{"formula": "alpha-SrGeO3", "case": "electron carriers", "xc": "r2SCAN + SOC", "maximum power factor per unit relaxation time (PF/τ) at 300 K [×10¹⁰ W/(m K² s)]": 2.8, "maximum power factor per unit relaxation time (PF/τ) at 600 K [×10¹⁰ W/(m K² s)]": 7.6, "maximum power factor per unit relaxation time (PF/τ) at 900 K [×10¹⁰ W/(m K² s)]": 14}
{"formula": "orthorhombic Ca4NF5", "sg": "Immm, No. 71", "case": "positive charge carriers (holes)", "xc": "HSE06 + SOC", "thermoelectric power (TEP) at 900 K with doping of 1e+18 per cubic centimetre [μV K⁻¹]": 807, "thermoelectric power (TEP) at 900 K with doping of 1e+19 per cubic centimetre [μV K⁻¹]": 609, "thermoelectric power (TEP) at 900 K with doping of 1e+20 per cubic centimetre [μV K⁻¹]": 411, "thermoelectric power (TEP) at 900 K with doping of 1e+21 per cubic centimetre [μV K⁻¹]": 215}
{"formula": "monoclinic NaY2OsO6", "sg": "P21/c, No. 14", "xc": "PBEsol+U", "total (electronic + ionic) dielectric constant": 20.5}
{"formula": "orthorhombic Sr2ScAlO5", "sg": "Ima2, No. 46", "xc": "DFT-r2SCAN", "nearest-neighbour Al–O distance [Å]": 1.74, "nearest-neighbour Sc–O distance [Å]": 2.05, "nearest-neighbour Sr–O distance [Å]": 2.49}